## V8N in P4_2/mnm, No. 136, dilute Sc-on-vanadium substitution (Sc_V)
DFT (r2SCAN) results
ΔH_sol at saturation: 1.73 eV
solute relaxation volume: 7.3 Å³ per solute atom

## SiO2 in C222_1, No. 20, N-on-O substitution (N_O), Wyck. 4b, frac. coords. 0 0.15 0.25
r2SCAN with HSE06 band edges results
emission FWHM at 300 K for electron capture in charge state 0: 0.88 eV

## (101) YZr2N3 surface in I4/mmm, No. 139, outermost layer a half-occupied layer of Y, subsurface N
DFT (r2SCAN) results
shift of the outer Y atoms toward the vacuum, relative to the slab midplane: -0.03 Å

## HgZnTe2 in P-4m2, Te on Hg's site, in the growth that favours it most
r2SCAN+rVV10 with HSE06 band edges results
formation energy (charge +2, Fermi level at VBM): 1.22 eV
formation energy (charge +1, Fermi level at VBM): 1.27 eV
formation energy (charge 0, Fermi level at VBM): 1.52 eV
formation energy (charge -1, Fermi level at VBM): 2.56 eV
formation energy (charge -2, Fermi level at VBM): 3.46 eV

## (10-11) Na2Sn(OH)6 surface in R-3, No. 148, outermost layer OH, subsurface Na, from the bulk band edges
r2SCAN+rVV10 results
ionization potential (IP): 5.56 eV

## CaTiGeO5 in C2/c, No. 15, O vacancy (V_O), Wyckoff site 4e at 0, 0.07, 0.25, growth conditions giving the lowest defect formation energy
r2SCAN with HSE06 band edges results
remark: further charges may be stable; By its imaginary polar vibration the perfect crystal would distort at 0 K, and these numbers are for the undistorted form
formation energy (charge +2, Fermi level at VBM): -5.37 eV
formation energy (charge +1, Fermi level at VBM): -1.45 eV

## MgF2 in Pbcn, Cl on F's site
hybrid DFT (HSE06) results
trap level Et − Ev (2+/+): 0.80 eV
trap depth Ec − Et (2+/+): 8.87 eV
trap level Et − Ev (+/0): 1.93 eV
trap depth Ec − Et (+/0): 7.73 eV

## (010) epsilon1-Cu3Ge surface, outermost layer a half-occupied layer of Cu, subsurface CuGe
DFT (r2SCAN) results
scalar surface stress ½ Tr f (positive if tensile): 1.1 N/m